DFT results

Compound, Symmetry, System, Method, Net moment [μB per atom]
hexagonal Mn2Ge, P63/mmc, "uniaxial strain ∥ [0001]: -3%, transverse dimensions constant", GGA-PBEsol, 1.27
rutile VO2, P42/mnm, -, HLE17, 0.33